DFT results

- UAgCu4 (F-43m, no. 216), Zr_U, 1 out of 4: HSE06 (remark: not the ground state; doubtful: the cells may be in different spin or electronic states, so their differences needn't come from the stated change) density of states within about 0.4 eV of the Fermi level 0.371 states/eV per atom, spin polarisation near the Fermi level 3.12 %
- Zr3TiSeTe7 (P3m1, no. 156), I_Te (site 6 of 7), 1 out of 21: MS0 density of states within about 0.4 eV of the Fermi level 0.388 states/eV per atom